Within DFT-r2SCAN, Co3SnB [Pm-3m] is found to have a ρ of 8.87 g/cm³, an energy relative to the most stable decomposition products of 136 meV atom⁻¹, an energy of cohesion of 4.71 eV atom⁻¹ and a density of states at the Fermi energy of 0.39 per eV per atom. Rh2MnSb [I4/mmm] was studied in DFT-r2SCAN, where its ρ equals 10.38 g/cm³, its energy relative to the most stable decomposition products equals 29 meV atom⁻¹, its energy of cohesion equals 4.66 eV atom⁻¹ and its density of states at the Fermi energy equals 0.32 per eV per atom. Within DFT-r2SCAN, MgGa2SiN4 [I-42m] is found to have a ρ of 4.70 g/cm³, an energy relative to the most stable decomposition products of 29 meV atom⁻¹ and an energy of cohesion of 4.88 eV atom⁻¹. Er4RhTe3 [P2/c] was studied in r2SCAN+rVV10, where its ρ equals 8.70 g/cm³, its energy relative to the most stable decomposition products equals 25 meV atom⁻¹ and its density of states at the Fermi energy equals 0.51 per eV per atom. PuRhB4 [Cmmm] was studied in DFT-r2SCAN, where its ρ equals 10.48 g/cm³, its energy relative to the most stable decomposition products equals 16 meV atom⁻¹, its energy of cohesion equals 6.16 eV atom⁻¹ and its density of states at the Fermi energy equals 0.28 per eV per atom. Within DFT-r2SCAN, Rh8Pd [I4/mmm] is found to have a ρ of 12.38 g/cm³, an energy relative to the most stable decomposition products of 35 meV atom⁻¹, an energy of cohesion of 5.26 eV atom⁻¹ and a density of states at the Fermi energy of 1.40 per eV per atom. BaSrAlSbO6 [F-43m] was studied in DFT-r2SCAN, where its ρ equals 6.39 g/cm³, its energy relative to the most stable decomposition products equals 29 meV atom⁻¹ and its energy of cohesion equals 5.44 eV atom⁻¹. Within DFT-r2SCAN, K3OBr [Pm-3m] is found to have a ρ of 2.53 g/cm³, an energy relative to the most stable decomposition products of 2 meV atom⁻¹ and an energy of cohesion of 2.85 eV atom⁻¹.